Zr<sub>2</sub>Na<sub>2</sub>RbCsO<sub>6</sub> (Amm2) / r2SCAN+D3(BJ) / ⟨ε<sub>∞</sub>⟩ 3.104 / mean long-wavelength refractive index 1.762
Cu<sub>8</sub>NbTaTi<sub>2</sub> (C2/m) / PET-OMat-S (machine-learned potential) / S-wave velocity of the polycrystalline material 2.784 km s⁻¹ / Debye characteristic temperature from elastic data 388.5 K